Task: estimate the GGA-PBEsol result for LuBiAl₂O₆ (space group R3) (+1.2% equibiaxial strain in (0001)).
Answer: average electron effective mass 0.43 m_0

Q: What does WC give for YScInN₃ (space group Imm2)?
A: The directional harmonic mean hole mass ⟨1/m_h*⟩⁻¹ is 0.616 m_0.

Task: estimate the PET-OMat-S (machine-learned potential) result for TiNiAl₂ (space group Pmn2₁) (remark: without LO-TO splitting).
Answer: highest Γ-point phonon frequency 400 cm^-1

Q: What does GGA-PBEsol give for Zr₃Si₃N₈ (space group R3)?
A: The average electron effective mass is 1.05 m_0.

Q: What does vdW-DF-cx give for TiMoSeTe3 (space group P3m1)?
A: The calculated band gap E_g is 0.00 eV.

Q: What does GGA-PBE give for Si₂GeSn (space group P3m1) (-1% equibiaxial strain in (0001))?
A: The lattice parameter a is 4.074 angstrom, the c-axis length is 6.828 angstrom, the D_calc is 4.188 g/cc, the mean distance to the closest neighbouring atom is 2.477 angstrom, the shortest Ge–X distance (X in the first shell) is 2.441 angstrom and the first-shell Ge bond distance (max.) is 2.477 angstrom.

Task: estimate the vdW-DF-C09 result for Fe₄PtNi₃ (space group C2/m).
Answer: net magnetic moment μ 1.59 Bohr magnetons per atom

Task: estimate the WC result for PdCu7In4 (space group P-3m1) (+0.5% uniaxial strain along [11-20]).
Answer: DOS within ~0.4 eV of E_F 0.229 states/eV per atom

Task: estimate the r²SCAN result for Si₃C (space group P3m1) (+2.4% equibiaxial strain in (0001)).
Answer: DOS within ~0.4 eV of E_F 0.124 states/eV per atom, E_strain 12.94 meV per atom and mean in-plane stress (negative in compression) 5.601 GPa

Task: estimate the PET-OMAD-S (machine-learned potential) result for Cd₂Zn₆S₆TeSe (space group Pm) (+2% equibiaxial strain in (100)).
Answer: E_strain 6.368 meV per atom and mean in-plane stress (negative in compression) 2.265 GPa

Task: estimate the GGA-PBEsol result for Y₃ScIn₂N₆ (space group Pmmm) (+2% equibiaxial strain in (001)).
Answer: calculated minimum direct energy gap 0.235 eV

Q: What does GFN1-xTB (tight binding) give for Sn₂GeSi (space group Pm) (remark: without LO-TO splitting)?
A: The highest Γ-point phonon frequency is 471 cm^-1.

Q: What does PET-OMAD-S (machine-learned potential) give for InGaAsBi (space group R3m)?
A: The c44 is 17.65 GPa, the Voigt-Reuss-Hill Poisson ratio ν_VRH is 0.305, the longitudinal wave speed c_L in a polycrystal is 3.335 km/s, the transverse acoustic velocity v_T in polycrystalline form is 1.768 km/s and the Debye temperature from elastic constants is 189.6 K.

Task: estimate the HSE03 result for SnGeSeTe (space group Pmc2₁).
Answer: calculated minimum direct energy gap 0.911 eV

Q: What does GGA-PBEsol give for In₂Ga₃AlAs₆ (space group P3m1)?
A: The average volume per atom is 24.5 Å³/atom.

Task: estimate the WC result for Heusler Ni₂MnSn (space group Fm3̄m).
Answer: net magnetic moment μ 0.98 Bohr magnetons per atom
Measurements on it find a saturation moment per atom of 1.02 μB.

Task: estimate the GGA-PBE result for RbKBrI (space group P4/mmm).
Answer: c13 3.83 GPa, c33 23.98 GPa, c44 3.76 GPa, Voigt-Reuss-Hill Poisson ratio ν_VRH 0.274, longitudinal wave speed c_L in a polycrystal 2.495 km/s and transverse acoustic velocity v_T in polycrystalline form 1.393 km/s

Task: estimate the GGA-PBEsol result for Na3WN3 (space group Cc) (+0.5% biaxial strain in the (010) plane).
Answer: calculated band gap E_g 1.68 eV

Q: What does r²SCAN give for Sn₃Si₅ (space group P4̄3m)?
A: The lowest zone-center optical phonon frequency (negative if imaginary) is 74.34 cm^-1.

Q: What does GFN1-xTB (tight binding) give for MoSSe (space group P-3m1) (+3% uniaxial strain along [0001]) (remark: doubtful: it relaxed to a cell whose proportions differ from the given one's by over 8%)?
A: The average volume per atom is 19.6 Å³/atom.

Q: What does GGA-PBE give for CdHgZnTe3 (space group Imm2)?
A: The calculated band gap E_g is 0.40 eV.

Task: estimate the r²SCAN result for TiTa2NbC4 (space group Cmmm) (+2.25% shear strain between [100] and [001]).
Answer: mean distance to the closest neighbouring atom 2.190 angstrom, shortest Ta–X distance (X in the first shell) 2.196 angstrom and first-shell Ta bond distance (max.) 2.246 angstrom

Q: What does r²SCAN give for W₃MoO₁₂ (space group Amm2) (uniaxial [010] strain of -2.4%)?
A: The average electron effective mass is 0.27 m_0.

Q: What does GGA-PBEsol give for CuAlSn2O6 (space group Pmm2) (remark: doubtful)?
A: The DOS within ~0.2 eV of E_F is 0.143 states/eV per atom and the spin polarisation of the electronic states near the Fermi level is -52.36 %.